Simulation summary

1. γ-TiAl (space group P4/mmm), (110) surface: PBEsol work function 4.11 eV
2. orthorhombic FeIrO₄ (space group Cmmm), (100) slab: r²SCAN work function 6.64 eV
3. tetragonal Al₄Fe₅Si (space group P4/mmm), (103) slab: r²SCAN work function 4.36 eV
4. cubic Ge₄Ru₄Sr₃ (space group I-43m), (110) slab: r²SCAN work function 2.67 eV
5. Sm4Mg3Al (space group R-3m), (01-18) surface: r²SCAN work function 3.51 eV
6. Li3Ni4Al2 (space group P-3m1), (0001) surface, no spin: r²SCAN work function 2.65 eV
7. orthorhombic HfN₃Y₂ (space group Immm), (010) slab: r²SCAN work function 1.54 eV
8. tetragonal CoMn (space group P4/mmm), (101) slab: r²SCAN work function 4.68 eV
9. orthorhombic ScSnZr₂ (space group Cmcm), (110) slab: r²SCAN work function 4.05 eV
10. tetragonal Mg₂SnZr (space group P4/nmm), (102) slab: r²SCAN work function 3.61 eV
11. cubic AlSbTi₆ (space group Pm-3), (321) slab: r²SCAN work function 3.62 eV
12. orthorhombic Ge₂Th (space group Cmmm), (131) slab: r²SCAN work function 3.66 eV
13. rhombohedral Hf₃O (space group R-3c), (20-25) slab: r²SCAN work function 3.36 eV
14. orthorhombic CHfZr (space group Imma), (110) slab: r²SCAN work function 3.60 eV
15. tetragonal IrNi₂V (space group P4/mmm), (221) slab, treated as non-magnetic: PBEsol work function 4.87 eV
16. hcp Re (space group P6₃/mmc), (0001) slab: r2SCAN+rVV10 work function 5.09 eV [measured: work function = 5.5 eV (single crystal, (0001) face)]